First-principles data

GaIn3O6 in Ia-3; HSE06; computed bandgap: 2.75 eV
Sn2WO5 in P21/c; AMSET (on r²SCAN's bands); electron mobility (μe) in the PD: 4.2 cm² V⁻¹ s⁻¹; hole drift mobility in the photodiode: 2.9 cm² V⁻¹ s⁻¹
NiHf3N in Cmcm; r²SCAN; E_form: -1.08 eV atom⁻¹
Co2YGe2 in I4/mmm; r²SCAN+rVV10, for the best-conducting or the mean polarisation (remark: above a zero of ε1 at 1.67 eV that is too damped to count); ħω_p of the lowest plasmon (most conductive polarisation or polarisation average): 17.27 eV
FeSmSrO4 in I4mm, (110) surface plane; r²SCAN; specific surface energy: 1.01 J m⁻²
YNi2Ga5 in Immm; r²SCAN; highest Γ-point phonon frequency without LO–TO splitting: 315 cm^-1; frequency of the lowest-lying optical mode: 54 cm^-1; frequency of Y vibrating in phase with its periodic images: 97.8 cm^-1
SnGaNi in F-43m; r²SCAN; bandwidth of hyperbolic dispersion: 0.00 eV; C*: 14; CIELAB lightness: 78.7; red–green coordinate a*: -8; b*: -12; lowest plasma energy ħω_p over all polarisations: 7.40 eV
ZrTaO4 in P21/c, (10-1) surface; r²SCAN+rVV10; specific surface energy: 1.25 J m⁻²